| Crystal | Space group | System | Theory | Remark | Formation energy relative to that of off-center Cl on Pd's site [eV] |
|---|---|---|---|---|---|
| palladium silicide PdSi | Pnma, no. 62 | Cl at a vacancy of Si near Si on Pd's site | GGA-PBEsol | not checked against measurements | -0.34 |